DFT results

When ZrTiCrC (P-6m2) is calculated with MS0 (remark: doubtful), the net magnetic moment is 0.29 μB/atom.
When VSnNbS₆ (Cm) is calculated with DFT (LDA) (remark: doubtful: the smearing may have much effect on the result), the net magnetic moment is 0.05 μB/atom.
We ran DFT (LDA) on Hf₂TiV₂Se₁₀ (P3̄m1) and found that its net magnetic moment is 0.11 μB/atom.
We ran rVV10 on Mn6GaGe (P4/mmm) (remark: not the ground state) and found that its net magnetic moment is 1.23 μB/atom.
When MnFe₄Pt₃ (Pm) (under biaxial strain of +2% in the (001) plane, other dimensions fixed) is calculated with DFT-r2SCAN, the net magnetic moment is 0.00 μB/atom.
When MgMn2SnO6 (R3) is calculated with DFT-PBEsol, the net magnetic moment is 0.80 μB/atom.
When Co₈Cu (I4/mmm) is calculated with DFT-r2SCAN, the net magnetic moment is 1.59 μB/atom.
When VMnCoPd (Pmmm) is calculated with mBEEF (remark: doubtful), the net magnetic moment is 0.70 μB/atom.